Simulation summary

Within r²SCAN, the (011) surface of TaNb6Al (Pmm2) is found to have a surface energy σ of 2.55 J/m2. Within r²SCAN, TaPtAl (No. 63) is found to have a mean free path above which phonons carry half of the heat at room temperature (Boltzmann transport, r²SCAN) of 40.6 nm and a r2SCAN BTE 4ph share of heat-carrying phonon scattering at room temperature of 13.2 %.